Calculated properties

According to r2SCAN+D3(BJ), triclinic AlPTeSe3 in P1 (remark: without LO-TO splitting) has a highest Γ-point phonon frequency of 417 cm^-1.
According to r2SCAN, hexagonal Cu3Ag3Al2 in P-62m has an E_form of -0.07 eV atom⁻¹.